DFT results

compound & case & theory & remark & enthalpy at 298 K relative to the separated reactants [kJ/mol] \\
\hline
product complex of the gas-phase ligand exchange Ni(CH2CHCH2)Cp + AlH3 → NiH(CH2CHCH2) + AlH2Cp & spin-zero state & ωB97M-V//ωB97X-D3(BJ) & not checked against measurements & -111.3 \\
intermediate in the gas-phase ligand-exchange reaction ScCl3 + AlI3 → ScCl2I + AlClI2 & S = 0, new bonds formed and old bonds not yet broken & PBE0-D3(BJ)//ωB97X-D3(BJ) & not checked against measurements & -153.8 \\
product complex (PC) for the ligand exchange InCl3(g) + Zn(C2H5)2(g) → In(C2H5)Cl2(g) + Zn(C2H5)Cl(g) & spin-zero state & r2SCAN-D4//ωB97X-D3(BJ) & not checked against measurements & -175.3 \\
reactant complex of the gas-phase abstraction Cu(iPr-amd) + CH3 → Cu(CH3CH(CH3)NC(CH3)NC(CH3)CH3) + CH4 & doublet; iPr-amd: N,N'-diisopropylacetamidinate & PBE0-D3(BJ)//ωB97X-D3(BJ) & not checked against measurements & -119.7 \\
product complex for Si(OCH3)3(CH2CH2CH3) + Si(O)(OSiH3)3 → Si(OCH2)(OCH3)2(CH2CH2CH3) + Si(OH)(OSiH3)3 in the gas phase & doublet; second reactant: a molecular model of a non-bridging oxygen, which is an Si-O radical; surface modeled: silica & PBE0-D3(BJ)//ωB97X-D3(BJ) & not checked against measurements & -149.5 \\
reactant complex for gas-phase oxidative addition of SiH2Cl2 to Ru(CO)3 to give Ru(SiH2Cl)Cl(CO)3 & spin-zero state & r2SCAN-D4//ωB97X-D3(BJ) & not checked against measurements & -72.8 \\
intermediate of the gas-phase reaction Al(CH3CH(CH3)O)(CH3)2 + HOSiH2OSiH2OH → Al(OSiH2OSiH2OH)(CH3CH(CH3)O)(CH3) + CH4 & singlet, whose only reacting bonds are the old H-O and the new Al-O and the new H-C; path: direct proton transfer from the second OH; second reactant: a molecular model of a pair of neighbouring silanols; surface modeled: silica & PW6B95-D3(BJ)//ωB97X-D3(BJ) & not checked against measurements & -243.7 \\
the product complex of the gas-phase abstraction TiF4 + H → TiF3 + HF & doublet & PBE0-D3(BJ)//ωB97X-D3(BJ) & not checked against measurements & -57.8 \\
pre-reaction complex of the gas-phase ligand exchange CuCl + SiH(CH3)3 → CuH + SiCl(CH3)3 & spin-zero state & PBE0-D3(BJ)//ωB97X-D3(BJ) & not checked against measurements & -120.6 \\
the reactant complex of the gas-phase ligand exchange Ru(Me-amd)2(CO)2 + AlH3 → RuH(Me-amd)(CO)2 + AlH2(Me-amd) & singlet; Me-amd: N,N'-dimethylacetamidinate & ωB97M-V//ωB97X-D3(BJ) & not checked against measurements & -123.8 \\
the reactant complex of the gas-phase insertion WH2Cp2 + SiCl2 → WH(SiHCl2)Cp2 & singlet & PW6B95-D3(BJ)//ωB97X-D3(BJ) & not checked against measurements & -77.1 \\
the reactant complex of the gas-phase abstraction Cu(iPr-amd) + Cl → Cu(CH3CH(CH2)NC(CH3)NCH(CH3)CH3) + HCl & doublet; iPr-amd: N,N'-diisopropylacetamidinate & PBE0-D3(BJ)//ωB97X-D3(BJ) & not checked against measurements & -341.7 \\
product complex (PC) for the ligand exchange Rh(CH2CHCH2)3(g) + BH3(g) → RhH(CH2CHCH2)2(g) + BH2CH2CHCH2(g) & spin-zero state & r2SCAN-D4//ωB97X-D3(BJ) & not checked against measurements & -110.5 \\
reactant complex for gas-phase oxidative addition of Si2H6 to MoBr4 to give Mo(SiH3)2Br4 & 2S+1 = 3 & r2SCAN-D4//ωB97X-D3(BJ) & not checked against measurements & -3.1 \\
reactant complex of the gas-phase protolysis Nb((CH3)3CN)(N(CH3)2)3 + HCOOH → Nb((CH3)3CN)(N(CH3)2)2(HCOO) + HN(CH3)2 & spin-zero state & ωB97M-V//ωB97X-D3(BJ) & not checked against measurements & -46.2 \\
product complex of the gas-phase ligand exchange SiH3N(CH3)2 + Al(CH3)3 → SiH2(CH3)(N(CH3)2) + AlH(CH3)2 & spin-zero state & PBE0-D3(BJ)//ωB97X-D3(BJ) & not checked against measurements & -107.8 \\
reactant complex of the gas-phase oxidative addition Rh(acac) + HCl → RhH(acac)Cl & triplet; acac: acetylacetonate & r2SCAN-D4//ωB97X-D3(BJ) & not checked against measurements; a ground state's spin is unsure & -68.3 \\
the product complex of the gas-phase ligand exchange WOCl4 + Al(C2H5)3 → WO(C2H5)Cl3 + Al(C2H5)2Cl & singlet & PBE0-D3(BJ)//ωB97X-D3(BJ) & not checked against measurements & -159.8 \\
encounter complex of MoCl4 and CH3CH(CH3)OH in the gas-phase protolysis yielding Mo(CH3CH(CH3)O)Cl3 and HCl & 2S+1 = 3 & r2SCAN-D4//ωB97X-D3(BJ) & not checked against measurements & -77.2 \\
product complex of the gas-phase silylation Cu(iPr-amd) + Si2H6 → Cu(SiH3) + SiH3N(C(CH3)(NCH(CH3)2))(CH(CH3)2) & singlet; iPr-amd: N,N'-diisopropylacetamidinate & PW6B95-D3(BJ)//ωB97X-D3(BJ) & not checked against measurements & -169.2 \\
the product complex of the gas-phase oxygen transfer Ir(MeCp) + N2O → IrO(MeCp) + N2 & triplet & PW6B95-D3(BJ)//ωB97X-D3(BJ) & not checked against measurements; strong spin-orbit coupling is left out & -353.3 \\
an intermediate of the gas-phase ligand exchange Ni(CH2CHCH2)2 + BH3 → NiH(CH2CHCH2) + BH2CH2CHCH2 & singlet, with both the old and the new bonds & r2SCAN-D4//ωB97X-D3(BJ) & not checked against measurements & -116.1 \\
the reactant complex of the gas-phase abstraction Ru(C2H5)Cp(CO)2 + NH2 → Ru(CH3CH)Cp(CO)2 + NH3 & doublet & ωB97M-V//ωB97X-D3(BJ) & not checked against measurements & -10.0 \\
pre-reaction complex of the gas-phase ligand exchange MoCl5 + Zn(C2H5)2 → Mo(C2H5)Cl4 + Zn(C2H5)Cl & doublet state & PW6B95-D3(BJ)//ωB97X-D3(BJ) & not checked against measurements & -26.3 \\